Simulation summary

| Formula | System | Functional | Remark | Result |
|---|---|---|---|---|
| bare Ru(0001) slab | reaction Hf(NMe2)4 → C8H23HfN4* + H* (by C-H scission; Hf(NMe2)4 = tetrakis(dimethylamido)hafnium) at a full inhibitor layer of benzotriazole (bound by benzotriazole → C6H5N3*; 1.9 per nm²), less one molecule per cell,, surface cell area 1.57 nm², p = 10 Pa | transition-state theory on optB88-vdW//r2SCAN+rVV10 | not checked against measurements; with estimated vibrations | log10 of the net rate per site in s⁻¹, ignoring competing reactions (150 °C) 4.1; log10 of the net rate per site in s⁻¹, ignoring competing reactions (250 °C) 4.1; log10 of the net rate per site in s⁻¹, ignoring competing reactions (350 °C) 4.0 |
| gas-phase abstraction from BCl3 by SiCl3 to form BCl2 and SiCl4 | - | ωB97M-V//ωB97X-D3(BJ) | - | Eckart tunneling factor at the highest transition state (100 °C) 1; Eckart tunneling factor at the highest transition state (200 °C) 1; Eckart tunneling factor at the highest transition state (300 °C) 1; Eckart tunneling factor at the highest transition state (400 °C) 1 |